Within PBEsol, Hg<sub>3</sub>PbS<sub>4</sub> (space group P-43m) is found to have an average electron effective mass of 0.52 m_e. Within MACE-MPA-0 (machine-learned potential), TaLaBa<sub>2</sub>O<sub>6</sub> (space group P2<sub>1</sub>/c) (+6.75% shear strain between [001] and [010]) is found to have a strain energy of 9.400 meV/atom and a shear stress σ<sub>s</sub> of 2.962 GPa. Ti<sub>4</sub>K<sub>2</sub>O<sub>9</sub> (space group C2/m) (at 12 GPa) was studied in r2SCAN (remark: doubtful), where its average electron effective mass equals 2.45 m_e. BiCa<sub>8</sub>AsTe<sub>4</sub>Br<sub>2</sub> (space group C222) was studied in vdW-DF-cx (remark: doubtful: it includes the strain energy of another functional's geometry), where its ΔH<sub>f</sub> equals -1.69 eV per atom. C<sub>6</sub>H<sub>8</sub>Cl<sub>6</sub>Cu<sub>2</sub>N<sub>4</sub> (space group P-1) (-1.6% biaxial strain in the (001) plane) was studied in M11 (remark: not the ground state), where its calculated band-gap energy equals 8.21 eV. Within r2SCAN, ZnSrO<sub>2</sub> (space group R-3m) is found to have a directional harmonic mean hole mass ⟨1/m<sub>h</sub>*⟩⁻¹ of 1.381 m_e. Mo12IrRh3 (space group Fm-3) was studied in SevenNet-0 (machine-learned potential), where its mean atomic volume equals 15.5 A^3/atom. Within HSE06+D3, C<sub>4</sub>H<sub>5</sub>NO<sub>3</sub> (space group P2<sub>1</sub>2<sub>1</sub>2<sub>1</sub>) (at 3 GPa) is found to have a calculated band-gap energy of 5.70 eV. Within r2SCAN, MgPtNiIn (space group F-43m) (+2% uniaxial strain along [111], other dimensions held) is found to have a nearest-neighbor distance averaged over all atoms of 2.731 Å, a minimum first-shell coordination distance d<sub>min</sub> of Mg of 2.729 Å and a d<sub>max</sub> from Mg to its first coordination shell of 2.801 Å. SnCoCu<sub>2</sub> (space group F-43m) (on the lattice of Au2CoSn) was studied in rev-vdW-DF2, where its calculated band-gap energy equals 0.00 eV. Au<sub>5</sub>Mn (space group Cmmm) was studied in PET-OMat-S (machine-learned potential), where its mean atomic volume equals 17.5 A^3/atom. HfPd4Zn (space group F-43m) was studied in PBEsol, where its lowest q = 0 optical phonon frequency ν<sub>opt</sub> (minus sign if imaginary) equals -85.39 cm-1.